{"formula": "non-crystalline Al₂O₃ with 7.2 surface OH groups per square nanometer", "case": "reaction [C2H5O]* + MoF6 → F* + [C2H5O]MoF5 at a full inhibitor layer of ethanol (bound by EtOH + OH* → C2H5O* + H2O; 5.4 per nm²), less one molecule per cell,, A = 1.11 nm² per cell", "xc": "HSE06-D3(BJ)//r2SCAN+rVV10", "remark": "not checked against measurements; one patch of a glass that a learned potential made; the slab has a lower form", "reaction energy with the products still adsorbed, referenced to the separated reactants [eV]": -1.71, "E(separated products) − E(separated reactants) [eV]": -0.82}
{"formula": "SiF₄ adsorbed on hydroxylated hexagonal La₂O₃(0001) with 10.0 OH per nm²", "case": "undissociated, 0.83 molecules/nm²", "xc": "r2SCAN+rVV10", "remark": "one of several forms of this termination; the surface is metastable, as it has a lower form; a bond of the surface opens", "net charge of the adsorbed species by Bader partitioning [e]": -0.11, "vacuum energy level shift on adsorption [eV]": 1.18}
{"formula": "a stack of monoclinic HfO2(010) between W(110) electrodes", "case": "interface 2", "xc": "HSE", "remark": "one small model of the interface; this method failed its lab check on electron barriers", "p-type SBH, EF − E_VBM(oxide) [eV]": 3.84}
{"formula": "diamond cubic silicon", "case": "Ga_Si-V_Si pair, total spin moment of 1 μB in the 0 charge state and 2 μB in the -1 charge state", "xc": "r²SCAN", "remark": "the spin is unsure", "configuration coordinate displacement ΔQ for the 0/-1 transition [amu^½ Å]": 2.50, "maximum atomic displacement between charge states 0 and -1 [Å]": 0.19}
{"formula": "pristine rutile TiO₂(110)", "case": "reaction Ti(HCOO)4* + 4 H* (on O) → Ti vacancy holding 4 H + Ti(HCOO)4(g) at a top Ti atom (originally bonded to 5 O), surface area of 1.15 nm² per cell", "xc": "rev-vdW-DF2//r2SCAN+rVV10", "remark": "not checked against measurements; a state may be metastable; sensitive to the slab's thickness", "energy change on desorption of the etch product [eV]": 3.06}
{"formula": "wurtzite AlN with Y on 25% of the cation sites, with the dopants confined to every second basal plane", "case": "stress-free, Al36Y12N48 cell, single domain", "xc": "GGA-PBEsol", "remark": "not checked against measurements", "C11 [GPa]": 265, "C12 [GPa]": 121, "C13 [GPa]": 115, "C33 [GPa]": 254, "C44 [GPa]": 63}
{"formula": "Al-terminated CsCl-type NiAl(100) under a thin melt-quenched Si3N4 layer", "case": "layer of 48 atoms per nm², mean of 2 samples, 131 Å² surface cell", "xc": "r²SCAN", "remark": "not checked against measurements; a learned potential made the layer", "share of surface-reflected electrons that conserve k∥": 0.33, "interband reflection probability of electrons": 0.17}
{"formula": "periclase (magnesia)", "case": "Fᵢ, Δμi = 0 for all elements, relative to the elemental phases", "xc": "HSE", "remark": "a lower state may be missing; not checked against measurements", "formation energy with the Fermi level at midgap [eV]": 1.57, "equilibrium charge state for a mid-gap Fermi level [e]": -1, "formation energy (charge -1, Fermi level at VBM) [eV]": 4.84}
{"formula": "low-density a-InGaZnO₄ (ρ = 5.53 g/cm³)", "case": "Ga atom (neighbours O at 1.81, 1.82 and 1.85 Å; nearest metal Zn at 3.15 Å; 1.86 Å from the defect) with the most spin in its sphere at an O vacancy (charge +1; the missing O was bonded to 1 In, 1 Ga and 1 Zn; nearest metals Ga at 1.9 Å, In at 2.1 Å, Zn at 2.7 Å, Zn at 2.8 Å and Zn at 3.4 Å)", "xc": "HSE06 on r2SCAN geometries", "remark": "not checked against measurements; a learned potential made the glass; it may ionize in a larger cell; this method's Ga and In couplings were 30 to 70% too small in two measured radicals; the isotropic part lacks core polarization; this form is never the stable one in HSE06", "isotropic hyperfine coupling a_iso of gallium-69 [MHz]": 1022, "⁶⁹Ga hyperfine tensor principal component with the smallest absolute value [MHz]": 974, "⁶⁹Ga hyperfine principal value (intermediate in magnitude) [MHz]": 977, "largest-magnitude principal value of the ⁶⁹Ga hyperfine tensor [MHz]": 1116}
{"formula": "[Cu(C₄H₁₃N₃)(H₂O)₂]2+ in water", "case": "square pyramidal, doublet, ligand bound by 3 amine N; ligand, in any protonation state: diethylenetriamine", "xc": "B3LYP-D4/C-PCM with no outer waters", "shortest bond length from Cu to the ligand's amine N [Å]": 2.032, "longest bond length from Cu to the ligand's amine N [Å]": 2.038, "shortest Cu–OH2 bond length [Å]": 2.067, "max. copper–water bond length r(Cu–Ow) [Å]": 2.293}
{"formula": "gaseous AlMe2(tBu)", "case": "name: (tert-butyl)dimethylaluminium", "xc": "ωB97X-D3(BJ)", "center-to-ligand d_min(Al–C) [Å]": 1.956, "maximum centre-to-ligand Al–C distance [Å]": 1.970, "minimum C-Al-C angle [degrees]": 119, "largest angle subtended at Al by two C atoms [degrees]": 123}
{"formula": "cubic molybdenum (Mo)", "sg": "Im-3m", "case": "Cr_Mo", "xc": "LAK + defect scattering theory", "dilute-limit defect resistivity per at.% [μΩ cm per at.%]": 0.196}
{"formula": "Zr(Hf) substitutional point defect at the 180° domain wall with (010) wall plane in FE orthorhombic Pca2_1 HfO₂", "case": "opposite tetragonal-mode signs in the two domains, no polar-layer offset (locally Pbca), q = 0, defect at nonpolar parent coordinates (0, 0, 0), 53 Å² of DW per defect", "xc": "PBEsol on r2SCAN+rVV10 geometries", "remark": "not checked against measurements", "binding energy of the defect to the domain wall, positive for attraction [eV]": 0.000, "abs(E_domain 1 − E_domain 2) of the defect [eV]": 0.000}
{"formula": "tetragonal (P42/nmc) ZrO2 with Y on 6.25% of the cation sites, Sc on 6.25% of the cation sites and compensating vacancies on 3.12% of the O sites", "case": "stress-free, one quasi-random Zr28Y2Sc2O62 cell", "xc": "HSE", "remark": "not checked against measurements; the tetragonal cell is distorted, and is tetragonal only on average", "orientationally averaged ε∞": 4.61}
{"formula": "amorphous oxide of In and Zn in the atomic ratio 1:3", "case": "In atom (neighbours O at 2.06, 2.20, 2.20, 2.22 and 2.24 Å; nearest metal Zn at 3.39 Å; 5.4 Å from the defect) at an O vacancy (charge +1; the missing O was bonded to 1 In and 3 Zn; nearest metals In at 1.9 Å, Zn at 2.2 Å, Zn at 2.5 Å, Zn at 2.5 Å and In at 3.3 Å)", "xc": "LAK on r2SCAN geometries", "remark": "not checked against measurements; a learned potential made the glass; it may ionize in a larger cell; the isotropic part lacks core polarization; this form is never the stable one in HSE06", "isotropic part of the ¹¹⁵In hyperfine tensor [MHz]": 91.0, "weakest principal hyperfine coupling to the indium-115 nucleus [MHz]": 90.0, "intermediate-magnitude principal value of the ¹¹⁵In hyperfine tensor [MHz]": 91.0, "A_max(¹¹⁵In) (hyperfine principal value of largest magnitude) [MHz]": 91.0}
{"formula": "gas-phase dissociation InMe2(OSiH3) → InMe(OSiH3) + CH3", "xc": "ωB97M-V//ωB97X-D3(BJ)", "remark": "not checked against measurements", "ΔE_diss(0 K) [eV]": 2.68}
{"formula": "the reaction Ta(NH2)Br2* + H* → Ta(NH2)Br* + HBr* on N-terminated ε-TaN(10-11)", "xc": "optB88-vdW//rev-vdW-DF2", "remark": "this method puts whole depositions too far uphill", "energy of reaction with all species adsorbed separately [eV]": 2.21}
{"formula": "cubic copper (Cu)", "sg": "Fm-3m", "case": "Au_Cu at the unstable stacking fault along the 1/2[1-10] slip path on (110)", "xc": "PBEsol on r2SCAN geometries", "remark": "not checked against measurements", "segregation energy at the site closest to the fault plane (negative = bound) [eV]": 0.011, "ΔE_seg (most favorable site near the fault, negative = segregation favored) [eV]": -0.031}
{"formula": "SiH3OC(CH3)(CHC(CH3)(O)) adsorbed on Si-terminated IrSi(011) (axes b < a < c)", "xc": "rev-vdW-DF2", "remark": "a lower, chelated state may have been missed", "r_max(Si–H), adsorbate-internal bonds [Å]": 1.53}
{"formula": "the gas-phase dissociative ionization e⁻ + TaFCl3 → TaFCl2 + Cl⁺ + 2 e⁻", "xc": "CCSD(T)//ωB97X-D3(BJ)", "remark": "not checked against measurements; a ground state's spin is unsure", "thermochemical threshold at 0 K [eV]": 17.08}
{"formula": "an isolated pair of neutral Ne and Y atoms", "case": "lowest electronic state found, spin-unrestricted", "xc": "scalar-relativistic r2SCAN", "net number of unpaired electrons at 0.2 Å": 1, "net number of unpaired electrons at 0.25 Å": 1, "net number of unpaired electrons at 0.3 Å": 1, "net number of unpaired electrons at 0.35 Å": 1, "net number of unpaired electrons at 0.4 Å": 1, "net number of unpaired electrons at 0.45 Å": 1}
{"formula": "amorphous In2O3", "case": "O atom (bonded to 3 In; 3.41 Å from the defect) at an O vacancy holding one H (charge +1; as H on metal; the missing O was bonded to 3 In; nearest metals In at 1.9 Å, In at 2.3 Å, In at 2.4 Å, In at 3.4 Å and In at 4.0 Å)", "xc": "r²SCAN", "remark": "such values missed their lab check; a learned potential made the glass", "C_Q(¹⁷O) [MHz]": 4.99, "electric-field-gradient (EFG) asymmetry η": 0.06}
{"formula": "amorphous In-Ga-Zn oxide (In:Ga:Zn = 2:1:3)", "case": "O atom (bonded to 1 Ga and 2 Zn at 1.83 to 1.95 Å), defect-free, quenched sample 1", "xc": "r2SCAN with semicore states", "remark": "such values missed their lab check; a learned potential made the glass", "C_Q(¹⁷O) [MHz]": 3.70}
{"formula": "unimolecular decomposition of IrOF₄(g) to IrOF₃(g) and F(g)", "xc": "CCSD(T)//ωB97X-D3(BJ)", "remark": "not checked against measurements; some of this molecule's thresholds have a large triples correction", "ΔE_diss(0 K) [eV]": 2.42}